| Formula | Symmetry | Method | E_f [eV atom⁻¹] |
|---|---|---|---|
| BaNaSb | F-43m, No. 216 | GGA-PBEsol | -0.79 |
| CoB | Cmcm, No. 63 | TPSS | -0.41 |
| scheelite ZrGeO4 | - | GGA-PBEsol | -2.69 |
| InVO4 | Cmcm | LDA | -2.33 |